First-principles data

transition-state theory on rev-vdW-DF2//r2SCAN+rVV10 run on clean Ru(0001), bis(ethylcyclopentadienyl)ruthenium adsorbed on a full inhibitor layer of benzoic acid (bound by PhCOOH → C7H5O2* + ½ H2; 1.9 per nm²), 1.57 nm² periodic slab model (remark: not checked against measurements; with estimated vibrations) finished: Arrhenius activation energy of molecular desorption (250 °C) = 0.72 eV, log10 of the rate constant of molecular desorption in s⁻¹ (150 °C) = 9.6, log10 of the rate constant of molecular desorption in s⁻¹ (250 °C) = 11.3, log10 of the rate constant of molecular desorption in s⁻¹ (350 °C) = 12.4
transition-state theory on ωB97M-V//r2SCAN+rVV10 run on amorphous HfO2 with 6.7 OH per nm², tetraisopropoxohafnium adsorbed on a full inhibitor layer of (dimethylamino)trimethylsilane (bound by SiMe3(NMe2) + H* → SiC3H9* + C2H7N; 2.5 per nm²), less one molecule per cell,, 1.19 nm² cell (remark: not checked against measurements; one patch of a glass that a learned potential made; with estimated vibrations) finished: Arrhenius activation energy of molecular desorption (250 °C) = 1.27 eV, log10 of the rate constant of molecular desorption in s⁻¹ (150 °C) = 4.7, log10 of the rate constant of molecular desorption in s⁻¹ (250 °C) = 7.7, log10 of the rate constant of molecular desorption in s⁻¹ (350 °C) = 9.6
transition-state theory on optB88-vdW//r2SCAN+rVV10 run on clean W(110), Mo(CO)6 adsorbed on a full inhibitor layer of benzenethiol (bound by PhSH → C6H5S* + ½ H2; 2.0 per nm²), less one molecule per cell,, 1.48 nm² periodic slab model (remark: not checked against measurements; the adsorbed molecule has taken so much charge that it has all but reacted; with estimated vibrations) finished: Arrhenius activation energy of molecular desorption (250 °C) = 4.59 eV, log10 of the rate constant of molecular desorption in s⁻¹ (150 °C) = -35.2, log10 of the rate constant of molecular desorption in s⁻¹ (250 °C) = -24.7, log10 of the rate constant of molecular desorption in s⁻¹ (350 °C) = -17.7
transition-state theory on r2SCAN+rVV10 run on amorphous SiO2 surface with an OH density of 4.1 nm⁻², Si(NCO)4 adsorbed on a full inhibitor layer of (dimethylamino)trimethylsilane (bound by SiMe3(NMe2) + H* → SiC3H9* + C2H7N; 2.8 per nm²), less one molecule per cell,, 1.45 nm² periodic slab model (remark: not checked against measurements; one patch of a glass that a learned potential made; the slab has a lower form; with estimated vibrations) finished: Arrhenius activation energy of molecular desorption (250 °C) = 0.81 eV, log10 of the prefactor of molecular desorption in s⁻¹ (250 °C) = 17.8, log10 of the rate constant of molecular desorption in s⁻¹ (150 °C) = 8.2, log10 of the rate constant of molecular desorption in s⁻¹ (250 °C) = 10.0, log10 of the rate constant of molecular desorption in s⁻¹ (350 °C) = 11.3